Calculated properties

* Pd₂CuZn [Fm3̄m]: DFT (r2SCAN) R(450 nm) 54 %, R(550 nm) 59 %, R(633 nm) 64 %, R(650 nm) 64 %
* MgHf2Zn3 [P4/mmm]: DFT (r2SCAN) R(450 nm) 48 %, R(550 nm) 50 %, R(633 nm) 53 %, R(650 nm) 53 %
* Zr₃InC [Cmcm]: DFT (r2SCAN) R(450 nm) 42 %, R(550 nm) 46 %, R(633 nm) 48 %, R(650 nm) 49 %
* Sc4AuIn3 [P4/mmm]: DFT (r2SCAN) R(450 nm) 49 %, R(550 nm) 48 %, R(633 nm) 48 %, R(650 nm) 48 %
* BaMg2PtGa [I4mm]: DFT (r2SCAN) R(450 nm) 52 %, R(550 nm) 58 %, R(633 nm) 66 %, R(650 nm) 68 %
* RhAu₂Zn₅ [I4/mmm]: DFT (r2SCAN) R(450 nm) 49 %, R(550 nm) 56 %, R(633 nm) 63 %, R(650 nm) 65 %
* BiPdSnO₆ [P3̄1c]: DFT (r2SCAN) R(450 nm) 21 %, R(550 nm) 28 %, R(633 nm) 25 %, R(650 nm) 26 %
* Ca₆AgAl [I4/mmm]: DFT (r2SCAN) R(450 nm) 43 %, R(550 nm) 68 %, R(633 nm) 76 %, R(650 nm) 77 %
* BaPdAl₃ [Cmcm]: DFT (r2SCAN) R(450 nm) 43 %, R(550 nm) 53 %, R(633 nm) 57 %, R(650 nm) 58 %
* Zr₆CoAu₂ [P6̄2m]: DFT (r2SCAN) R(450 nm) 53 %, R(550 nm) 56 %, R(633 nm) 60 %, R(650 nm) 60 %
* Mg₃Pd₄Pt₃P₂ [Cmmm]: DFT (r2SCAN) R(450 nm) 57 %, R(550 nm) 60 %, R(633 nm) 64 %, R(650 nm) 63 %
* Ti₂Pd₂Cu₂InGa [P4̄m2]: DFT (r2SCAN) R(450 nm) 43 %, R(550 nm) 39 %, R(633 nm) 44 %, R(650 nm) 45 %